First-principles data

PET-MAD-S 1.6 (machine-learned potential) run on TaNb2ZrN4 [R3m] (remark: without LO-TO splitting) finished: highest zone-center phonon frequency = 567 cm-1